Simulation summary

Formula  Method  Result
cubic ZrRu(100) on a hexagonal WN(10-10) substrate  r2SCAN+rVV10  work of separation 4.23 J/m²; shortest distance across 2.11 Å; contact potential -0.76 eV
Ag(001) on a Pd2Si(10−11) substrate  r2SCAN+rVV10  work of separation 2.08 J/m²; work of adhesion (at most twice the metal's surface energy) 2.08 J/m²; contact angle 53 degrees; spacing 1.74 Å